Computed values

Within HSEsol, As4 Be1 Ge2 Hg1 (I-42m) (remark: doubtful) is found to have a calculated Eg of 0.24 eV.
Within PET-MAD-S 1.6 (machine-learned potential), Cl4 F2 Rb2 Sn1 (C2/m) (on the lattice of Rb2GeF2Cl4) (remark: without LO-TO splitting) is found to have a maximum zone-center phonon frequency (no LO-TO splitting) of 529 cm^-1.
Within PET-MAD-S 1.6 (machine-learned potential), Y2PdAl6 (P-3m1) is found to have an elastic stiffness constant C44 of 43.07 GPa, an isotropic Poisson ratio (VRH) of 0.248, a longitudinal wave velocity of the polycrystalline aggregate of 5.725 km s⁻¹, an aggregate shear-wave velocity VS of 3.315 km s⁻¹ and a Debye characteristic temperature from elastic data of 411.5 K.
Within r2SCAN+rVV10, Ti3Pb (P63/mmc) is found to have a density of states within about 0.2 eV of the Fermi energy of 1.088 states/eV per atom.
Within PET-OMat-S (machine-learned potential), half-Heusler HfCoBi is found to have a cell volume per atom of 19.8 A^3/atom.
BaLaTe2 (R-3m) (+1% biaxial strain in the (0001) plane) was studied in PBEsol, where its minimum optical phonon frequency ω_min at the Γ point (imaginary modes negative) equals 86.09 cm^-1.
H1 N1 Ti1 (F-43m) was studied in PBEsol, where its cell volume per atom equals 8.3 A^3/atom.
Within r2SCAN+SOC, Sc3Zn2Cd (P4/mmm) (on the lattice of Sc3Zn2In) is found to have a calculated Eg of 0.00 eV.
Within r2SCAN, As1 B5 N3 P1 (Imm2) (at 8 GPa) (remark: without LO-TO splitting) is found to have a maximum zone-center phonon frequency (no LO-TO splitting) of 1066 cm^-1.
Bi1 O2 S1 Y1 (P3m1) (on the lattice of LaBiO2S) was studied in LC-ωPBE, where its calculated minimum direct band gap equals 8.238 eV.
Within r2SCAN, Mg4LaY intermetallic (F-43m) (-4.5% biaxial strain in the (110) plane, other dimensions held) is found to have a minimum optical phonon frequency ω_min at the Γ point (imaginary modes negative) of 78.70 cm^-1.
Within PBE0, the silver copper indium telluride AgCuIn2Te4 (I-4) (at 4 GPa) is found to have a calculated minimum direct band gap of 1.820 eV.